MgMnInS4 (Imma) by r²SCAN => largest atomic moment 3.82 μB, magnetisation 0.32 T, size of the spin polarisation at Fermi level 100 %, lead of parallel spins over the best other order 24 meV per magnetic atom